DFT results

r²SCAN run on TiNbZn2 in P4/mmm finished: electronic DOS in a window of about ±0.2 eV centered on the Fermi energy = 0.615 states/eV per atom, ⟨vF⟩ = 4.183 10⁵ m/s
HSE03+SOC run on Mo3Rh in Pm-3n, #223 finished: electronic DOS in a window of about ±0.2 eV centered on the Fermi energy = 1.111 states/eV per atom
r²SCAN run on NbNiCu2 in Pmmn finished: electronic DOS in a window of about ±0.2 eV centered on the Fermi energy = 0.581 states/eV per atom
GGA-PBEsol run on L10 AuCu in P4/mmm, #123, ε_[100] = +2%, uniaxial finished: electronic DOS in a window of about ±0.2 eV centered on the Fermi energy = 0.284 states/eV per atom, ⟨vF⟩ = 9.740 10⁵ m/s, stress along the uniaxial loading direction (positive for tension) = 0.603 GPa